HSE06+D3 gives Sn2TeBr2 (#166) a formation enthalpy of -0.6 eV atom⁻¹.

r²SCAN+U predicts that La2CoAlO6 (#87) (no spin) has a formation enthalpy of -3.1 eV atom⁻¹.